Calculated properties

aqueous-phase Si-H oxidation of Si(OH)₃-H by H₂O₂ with NH₃, 3 extra waters included explicitly, relative to the preassociated etchant at 1 M, multistep oxidation path; ωB97M-V/SMD//B3LYP-D4 (remark: this method missed its lab check); Gibbs free energy of the reactant complex relative to the separated reactants at 25 °C: 14.5 kJ/mol; first transition-state free energy referenced to the reactants at infinite separation (silicon–oxygen bond formation, 25 °C): 50.0 kJ/mol; free energy ΔG of the reaction intermediate referenced to infinitely separated reactants (adduct, 25 °C): 31.3 kJ/mol; G_rel of the product complex (25 °C, reference: infinitely separated reactants): -423.1 kJ/mol
aqueous oxidation of the Si-Si bond of SiH(OSiH3)2-SiH3 (a cluster model of silicon's native oxide) by H2O2 with F⁻, 3 extra waters included explicitly, relative to the preassociated etchant at 1 M, multistep oxidation path; PBE0-D3(BJ)/SMD//B3LYP-D4 (remark: this method missed its lab check); Gibbs free energy of the reactant complex relative to the separated reactants at 25 °C: 31.0 kJ/mol; Gibbs energy of activation for TS1 measured from the separated reactants (Si-O formation and H transfer, 25 °C): 47.0 kJ/mol; free energy ΔG of the reaction intermediate referenced to infinitely separated reactants (adduct, 25 °C): 38.8 kJ/mol; ΔG(isolated reactants → TS2) at 25 °C (Si-O forms while Si-Si and O-O break in TS2): 64.5 kJ/mol; G_rel of the product complex (25 °C, reference: infinitely separated reactants): -487.8 kJ/mol
Ge–N bond cleavage in GeF₃-NH₂ (a cluster model of an oxidized germanium nitride surface) by HF in aqueous solution, 1 M etchant, 3 more waters treated explicitly, associative channel; PBE0-D3(BJ)/SMD//B3LYP-D4 (remark: this method missed its lab check); Gibbs free energy of the reactant complex relative to the separated reactants at 25 °C: 26.1 kJ/mol; G_rel of the 1st intermediate (adduct, T = 25 °C, referenced to separated reactants): -22.2 kJ/mol; G(TS2, 2 H transfers) − G(separated reactants) at 25 °C: -21.4 kJ/mol; second-intermediate free energy referenced to the free reactants (adduct, 25 °C): -46.1 kJ/mol; free energy of the Ge–O bond-forming transition state TS3 relative to the isolated reactants at 25 °C: -33.4 kJ/mol; ΔG(INT3, adduct) vs. separated reactants at 25 °C: -90.9 kJ/mol
Si-N bond-breaking reaction in wet etching of silicon nitride (modeled as a SiH(OH)₂-NHSiH₃ cluster) by aqueous OH⁻ with N(CH₃)₄⁺, 1 M pre-complexed etchant, +3 explicit H2O, associative route; ωB97M-V/C-PCM//B3LYP-D4 (remark: this method missed its lab check); Gibbs free energy of the reactant complex relative to the separated reactants at 25 °C: -25.9 kJ/mol; first transition-state free energy referenced to the reactants at infinite separation (silicon–oxygen bond formation, 25 °C): 23.1 kJ/mol; free energy ΔG of the reaction intermediate referenced to infinitely separated reactants (adduct, 25 °C): -8.2 kJ/mol; free energy of the second transition state (Si–N bond breaking and 2 hydrogen transfers) with respect to the isolated reactants at 25 °C: 37.9 kJ/mol; G_rel of the product complex (25 °C, reference: infinitely separated reactants): -42.6 kJ/mol
the aqueous cleavage of the Si-O bond of Si(OH)3-OH by water (helped by F⁻), 3 further explicit waters, etchant at 1 mol/L, associative path; PBE0-D3(BJ)/SMD//B3LYP-D4 (remark: this method missed its lab check); Gibbs free energy of the reactant complex relative to the separated reactants at 25 °C: -1.0 kJ/mol; G_rel of the 1st TS (Si–O formation with 2-fold H transfer, 25 °C, separated reactants as reference): 78.0 kJ/mol; G_rel of the 1st intermediate (adduct, T = 25 °C, referenced to separated reactants): 59.0 kJ/mol; G(TS2, 2 H transfers) − G(separated reactants) at 25 °C: 69.1 kJ/mol; second-intermediate free energy referenced to the free reactants (adduct, 25 °C): 58.7 kJ/mol; Gibbs free energy of TS3 (Si-O bond cleavage) relative to the separated reactants at 25 °C: 66.0 kJ/mol
Si-Ge bond-breaking step in wet etching of SiGe (modeled by the SiH₂(GeH₃)-GeH₃ cluster) by liquid water, without additional explicit water molecules, etchant 1 mol L⁻¹, direct path (no adduct); DLPNO-CCSD(T)/CBS//B3LYP-D4 plus ωB97M-V/SMD solvation (remark: this method missed its lab check); Gibbs free energy of the reactant complex relative to the separated reactants at 25 °C: 12.0 kJ/mol; transition-state free energy relative to infinitely separated reactants at 25 °C (Si–O bond forms as Si–Ge bond breaks, with H transfer): 171.9 kJ/mol; G_rel of the product complex (25 °C, reference: infinitely separated reactants): -30.0 kJ/mol
aqueous cleavage of the Si-Si bond of SiF-Si at a corner of a ten-atom cage cut from silicon and capped with H, as on a (111) face (a cluster model of silicon) by F⁻ with NH4⁺, 1 M pre-complexed etchant, +3 explicit H2O, associative route; LC-ωPBE-D3(BJ)/SMD//B3LYP-D4 (remark: this method missed its lab check); Gibbs free energy of the reactant complex relative to the separated reactants at 25 °C: 28.1 kJ/mol; first transition-state free energy referenced to the reactants at infinite separation (silicon–fluorine bond formation, 25 °C): 40.2 kJ/mol; G_rel of the 1st intermediate (adduct, T = 25 °C, referenced to separated reactants): 34.8 kJ/mol; Gibbs energy of the second transition state relative to the separated reactants (Si-O forms and Si-Si breaks, 25 °C): 106.3 kJ/mol; ΔG of the second intermediate vs. separated reactants (bond broken, new group bound to the center, 25 °C): 94.8 kJ/mol; Gibbs energy ΔG of transition state 3 (hydrogen transfer step) with respect to infinitely separated reactants at 25 °C: 90.6 kJ/mol
aqueous oxidation of the Si-C bond in Si(OH)F₂-CH₂SiH₃, a cluster model of SiC or SiCO, by peracetic acid, stepwise oxidation mechanism, 3 additional explicit waters, etchant concentration 1 mol/L; ωB97M-V/C-PCM//B3LYP-D4 (remark: this method missed its lab check); Gibbs free energy of the reactant complex relative to the separated reactants at 25 °C: 27.6 kJ/mol; G_rel of the 1st intermediate (adduct, T = 25 °C, referenced to separated reactants): 61.2 kJ/mol; Gibbs free energy of TS2 (Si–O bond formation with H transfer) relative to the separated reactants at 25 °C: 91.0 kJ/mol; second-intermediate free energy referenced to the free reactants (adduct, 25 °C): 45.9 kJ/mol; G_rel of the product complex (25 °C, reference: infinitely separated reactants): -287.8 kJ/mol